[r2SCAN] zirconium tantalum titanium aluminum oxide glass (Zr0.5Ta0.19Ti0.17Al0.14O2.025) (remark: a learned potential made the glass): static k value = 21.0